Calculated properties

[HSE12s] GaB3N3As in P3m1 (remark: doubtful): theoretical E_gap = 0.42 eV
[DFT-PBEsol] Bi2ScAlO6 in R3, +1.5% biaxial strain in the (0001) plane: lowest optical phonon frequency at Γ (imaginary shown as negative) = 71.84 cm-1, ε∞ (isotropic average) = 6.223, orientationally averaged refractive index in the long-wavelength limit = 2.495, birefringence (ne − no) = -0.077
[DFT-r2SCAN] RbBrF2 in P6_3/mmc: average volume per atom = 27.0 A^3/atom
[optB88-vdW] K2Li4BiAs in Pmm2: formation enthalpy = -0.58 eV per atom
[RPA@r²SCAN] 4H-Cu in P6_3/mmc: energy relative to fcc = -13.93 meV/atom
[r²SCAN+D3(BJ)] TaNb3Se2 in P4mm, -3% biaxial strain in the (001) plane: (001) out-of-plane strain = 2.967 %
[HISS] Cd2Sn2P3Sb in C2, +4.5% biaxial strain in (010), no Poisson relaxation: theoretical direct gap Eg,dir = 0.705 eV, strain-induced change in total energy = 44.10 meV/atom, avg. in-plane stress (+ = tension) = 5.278 GPa
[DFT-HSE06] MgY3N in Pm-3m, -1.5% equibiaxial strain in (001): theoretical E_gap = 0.00 eV
[DFT-HSE06] GeP2 in Pa-3: DOS within ~0.4 eV of EF = 0.175 states/eV per atom
[DFT-PBEsol] Si5CGe4 in I-4m2, at 12 GPa (remark: without LO-TO splitting): highest phonon wavenumber at q = 0 (without LO–TO splitting) = 571 cm-1
[DFT-HSE06] GaAlS3 in Cc, +1% strain applied along the [001] axis: theoretical E_gap = 3.33 eV
[DFT-PBEsol] CSi3 in P-3m1: Debye temperature (elastic) = 652.0 K